DFT results

ordered Cs$_{2}$SnI$_{3.5}$Br$_{2.5}$ [Pm] / r²SCAN+rVV10 / volume: 40.2 Å³/atom
Rb2NiFeO4 [I-4] / GGA-PBE / volume: 16.9 Å³/atom